Calculated properties

crystal & system & theory & remark & result \\
\hline
a-InGaZnO4 (low density, 5.24 g/cc) & O atom (bonded to 1 In, 1 Ga and 1 Zn; 3.17 Å from the defect) at an O vacancy holding two H (charge 0; as two H on metals; the missing O was bonded to 2 In and 2 Zn; nearest metals In at 1.9 Å, In at 2.2 Å, Zn at 2.3 Å, Zn at 2.3 Å and Ga at 3.4 Å) & r2SCAN meta-GGA & such values missed their lab check; a learned potential made the glass; the sign means little, as η is near 1 & quadrupole coupling C_Q of ¹⁷O 2.82 MHz; field-gradient asymmetry η 0.94 \\
dissociation of CH3F into CH2F and H in the gas phase & - & CCSD(T)//ωB97X-D3(BJ) & not checked against measurements & bond dissociation energy at 0 K 4.29 eV \\
the gas-phase reaction TiEt3 → TiEt2 + Et & - & ωB97M(2)//PBE0-D3(BJ) & - & bond dissociation enthalpy at 298 K 248.1 kJ/mol \\
O in place of one N atom 0.8 Å below the N-terminated ε-TaN(10-11) surface & - & rev-vdW-DF2 & - & height of O above the clean surface's top atoms -0.84 Å; displacement of O from the lattice site 0.01 Å; distance from O to the nearest Ta 2.04 Å; Bader charge of O -1.28 e; largest displacement of a host atom 0.08 Å \\